Calculated properties

| Formula | Case | Method | Remark | Hafnium-177 hyperfine interaction tensor eigenvalue closest to zero [MHz] | Intermediate-magnitude principal value of the ¹⁷⁷Hf hyperfine tensor [MHz] | ¹⁷⁷Hf HFC principal value Aii (greatest in magnitude) [MHz] |
|---|---|---|---|---|---|---|
| monoclinic HfO2 | Y_Hf-Nb_Hf pair, charge -1, spin 1/2, about C1 symmetry, nucleus: Hf with 7 O at 2.01 to 2.28 Å, 3.4 Å from the atom with the most spin | HSE06 | hardly checked against measurements for such a metal; the isotropic part lacks core polarization | 4.99 | 5.69 | 6.84 |